Compound	Symmetry	System	Method	Remark	Result
orthorhombic hafnium(IV) oxide (HfO₂)	Pca2₁, #29	W(Hf), charge 0, spin 1, about C1 symmetry, nucleus: Hf with 7 O at 2.04 to 2.24 Å, 3.43 Å from the atom with the most spin	HSE06	the electron may be partly the host's own	net spin on the atom (in its Voronoi cell) 0.004 electrons; net s spin on the atom (in its PAW sphere) 0.001 electrons; net d spin on the atom (in its PAW sphere) 0.003 electrons
α-cristobalite SiO2(101) with 4.9 single silanols per nm²	-	band of the O-H stretch of hydrogen-bonded OH bonded to Si (the higher in wavenumber of 2 such; one mode per cell) at the reacting site after the step O-H* + SiMe3(NEt2) → O-SiMe2(NEt2)* + CH4, 1.6 nm² cell	rev-vdW-DF2	not checked against measurements; the product may have lower forms	infrared intensity (per cell, field normal to the surface) 1.1 km/mol
the aqueous cleavage of the Hf-O bond of Hf(OH)3-OHf(OH)3 (a cluster model of HfO2) by HF2⁻	-	6 further explicit waters, etchant at 1 mol/L, a path on which the metal first binds the new group	PBE0-D3(BJ)/SMD//B3LYP-D4	this method missed its lab check; the change with temperature is unreliable; the metal has fewer neighbors than in many solids, so may react far more easily than its film; the metal may hold too few waters; ωB97M-V's barriers on metals are below measured ones; forms with a further bridge, which can be much lower, were left out	log10 of the Eyring rate per bond in s⁻¹ (80 °C, 1 mol/L of etchant) 4.1
gas-phase reaction RuH₂Cl₂ + H₂ → RuH₃Cl + HCl	-	-	r2SCAN-D4//ωB97X-D3(BJ)	the same calculation in ωB97M-V missed its lab check on transition metals' reaction enthalpies; a species has a lower, rearranged form; a species is a high-lying singlet, not what would really form	reaction enthalpy at 298 K 137.8 kJ/mol
CH₃C(C)NCCHN* → CH₃C(C)NC* + HCN* on the Al/Co-terminated CoAl(110) surface with 14.3 preadsorbed Al atoms/nm²	-	A = 0.91 nm²	optB88-vdW//rev-vdW-DF2	the same calculation in rev-vdW-DF2 missed its lab check on clean surfaces' barriers; the barrier may be too high, as the path starts above the reactants' lowest state; the surface itself rearranges; the barrier may be too low, as DFT didn't follow the whole path	reverse activation barrier from the separately adsorbed products 1.26 eV; energy of the transition state less that on the clean surface, both relative to the gas 0.37 eV
rhombohedral YOF	R-3m	interstitial Ni	DD-RSH-CAM	a lower state may be missing; less sure for a partly filled d or f shell; the host's gap may be too wide; this method missed its lab check	transition level above valence band (+2/+1) 4.77 eV; transition level below conduction band (+2/+1) 3.75 eV; transition level above valence band (+1/-1) 7.15 eV; transition level below conduction band (+1/-1) 1.38 eV
In-Ga-Zn oxide (amorphous, 2:3:1 metal atomic ratio)	-	Zn atom (bonded to 4 O; to 5 O without the defect; 2.63 Å from the defect) at an O vacancy with one H 3.9 Å away (charge -1; as H on metal; the missing O was bonded to 1 In, 2 Ga and 1 Zn; the metals nearest to the vacant site are Zn at 1.5 Å, Ga at 1.8 Å, Ga at 2.1 Å, Zn at 2.6 Å and In at 3.6 Å)	HSE06 on r2SCAN geometries	such values missed their lab check; a learned potential made the glass; metals trap two of the electrons, and in HSE06 such forms are almost never as stable as charge +1	quadrupole coupling C_Q of ⁶⁷Zn 35.2 MHz
hafnium zirconate (HfZrO₄)	Pc, #7	C(O)–Hᵢ, O site, 2 Hf + 1 Zr neighbours at a mean 2.11 Å, net moment 1 μB at charge +2 and 0 μB at charge +1, metastable form at charge +1	HSE06	it has rearranged away from the named sites; one charge is never the lowest (negative U); such barriers missed their lab check, and real ones can be far lower	classical capture barrier from the configuration-coordinate curves (electron capture at charge +2) 1.22 eV; Marcus capture barrier (electron capture at charge +2) 1.04 eV